Simulation summary

When Pu1 Rb2 Sc1 Se4 (P2/m) is calculated with r2SCAN+rVV10, the Se 4p orbital occupancy per atom is 4.8 and the occupied Se 4p band center relative to the valence band maximum is -2.75 eV.
When Ba4CaMo3O12 (Immm) is calculated with r2SCAN+U shifted to the HSE06 gap, the computed optical absorption onset relative to Eg is 0.71 eV, the photon energy hν at the 10 per micron onset of direct absorption is 1.70 eV, the direct optical absorption coefficient α at λ = 589 nm is 22 per μm and the ideal solar cell efficiency for a 0.5 μm thick absorber with direct absorption only is 15.6 %.
We ran DFT-HSE06 on Rb2NiCrS4 (Fddd) and found that its computed band gap is 1.01 eV.
We ran DFT-r2SCAN on BaAg2Sn2 (I4/mmm) and found that its enthalpy of formation is -0.43 eV atom⁻¹.
We ran DFT-r2SCAN on Ca1 Pd6 Zr1 (P4/mmm) and found that its bare Drude plasma energy is 4.02 eV, its smallest eigenvalue of the unscreened plasma frequency tensor is 3.97 eV, its lowest plasmon excitation energy is 9.27 eV, its solar energy absorption of an opaque layer is 47 %, its visible light transmission (VLT) through a 10 nm film is 11 % and its width of the energy range where the principal components of Re ε differ in sign is 0.00 eV.
When Li1 Np1 Rb1 S3 (Cmcm) is calculated with r2SCAN+rVV10 shifted to the HSE06 gap, the n (E ∥ a, λ = 589 nm) is 2.38, the refractive index nb at 589 nm is 2.12 and the refractive index nc at 589 nm is 2.33.
When Gd5 N6 Y1 (C2/m) is calculated with DFT-r2SCAN, the minimum Y–N interatomic distance is 2.47 Å and the minimum Gd–N interatomic distance is 2.48 Å.
When Ba5 In6 La1 (Immm) is calculated with DFT-r2SCAN, the mean Bader atomic volume of barium is 31.4 Å^3, the mean Bader atomic volume of lanthanum is 27.1 Å^3 and the mean Bader atomic volume of indium is 43.7 Å^3.
When Co1 In2 Mg1 (Cmcm) is calculated with DFT-r2SCAN, the C11 is 69.0 GPa, the C12 is 58.9 GPa, the C13 is 52.6 GPa, the C22 is 118 GPa, the C23 is 49.0 GPa and the C33 is 111 GPa.
We ran DFT-r2SCAN on ZrNiZn5 (P4/mmm) and found that its volume is 15.6 A^3/atom.
When I6 K1 Li2 Sb1 (R-3) is calculated with r2SCAN+rVV10, the maximum iodine nuclear quadrupole resonance (NQR) frequency is 170 MHz.
We ran r2SCAN+rVV10 shifted to the HSE06 gap on orthorhombic silicon diphosphide (Pbam) and found that its n (E ∥ a, λ = 589 nm) is 3.33, its refractive index nb at 589 nm is 3.23 and its refractive index nc at 589 nm is 3.45.
We ran DFT-r2SCAN on Nb1 Rh4 Zn3 (P4/mmm) and found that its elastic shear modulus is 82.0 GPa, its modulus of elasticity in tension is 218 GPa, its transverse contraction ratio is 0.33, its calculated density is 10.5 g/cm³, its bulk modulus (K) is 210 GPa and its universal anisotropy is 0.56.
We ran DFT-r2SCAN on Al2 Y1 Zn1 (Cmcm) and found that its worst-axis ρ0λ is 36.9 ×10⁻¹⁶ Ω m².
When Al2 Ba3 S6 (C2/c) is calculated with r2SCAN+rVV10, the C44 is 15.5 GPa, the C55 is 20.7 GPa, the C66 is 20.0 GPa, the C15 is -1.5 GPa, the C25 is 0.5 GPa and the C35 is -1.3 GPa.
We ran DFT-r2SCAN on Ba1 Pt1 Zn1 (Pnma) and found that its worst-axis ρ0λ is 32.9 ×10⁻¹⁶ Ω m².
We ran r2SCAN+rVV10 shifted to the HSE06 gap on CsNa2Cd2Cl7 (I4/mmm) and found that its zero-frequency electronic refractive index is 1.75, its electronic part of the relative permittivity (εel) is 3.07, its index of refraction at 589 nm is 1.78, its zero-frequency electronic birefringence Δn(0) is 0.001, its birefringence at a wavelength of 589 nm is 0.003 and its Abbe number Vd is 33.
When Y3Mg3CuGaAl (P-6) is calculated with DFT-r2SCAN, the bulk modulus B is 63 GPa.
We ran r2SCAN+rVV10 on C16H34N6O4S2 (P-1) and found that its density of states effective mass for electrons is 2.3 m_e, its conduction-band effective DOS at 300 K is 8.5e+19 per cm³, its energy of the next conduction band above the lowest one is 0.36 eV, its hole effective mass is 5.1 m_e, its mdh* is 6.3 m_e and its valence band effective density of states Nv at 300 K is 4e+20 per cm³.
We ran r2SCAN+rVV10 on Ce1 P6 Sr3 Th2 (C2/m) and found that its computed minimum vertical band gap in the presence of SOC is 0.76 eV.
When Pt2 Sr2 Zn1 (C2/c) is calculated with DFT-r2SCAN, the bare Drude plasma energy is 3.03 eV, the smallest eigenvalue of the unscreened plasma frequency tensor is 2.52 eV, the lowest plasmon excitation energy is 9.44 eV, the localized surface plasmon resonance quality factor −ε1/ε2 at 633 nm is 0.03, the solar energy absorption of an opaque layer is 47 % and the visible light transmission (VLT) through a 10 nm film is 35 %.
When C4H14CaN2O7 (P-1) is calculated with r2SCAN+rVV10, the density of states effective mass for electrons is 4.6 m_e, the conduction-band effective DOS at 300 K is 2.5e+20 per cm³, the energy of the next conduction band above the lowest one is 0.32 eV, the hole effective mass is 3.0 m_e, the mdh* is 5.3 m_e and the valence band effective density of states Nv at 300 K is 3e+20 per cm³.
We ran DFT-r2SCAN on As1 O1 Y1 Zn1 (P4/nmm) and found that its electron effective mass is 0.60 m_e.
When Cl11 P1 W4 (P1) is calculated with r2SCAN+U+rVV10, the elastic shear modulus is 8.4 GPa, the modulus of elasticity in tension is 21.7 GPa, the transverse contraction ratio is 0.29, the calculated density is 4.82 g/cm³, the bulk modulus (K) is 15.9 GPa and the universal anisotropy is 5.9.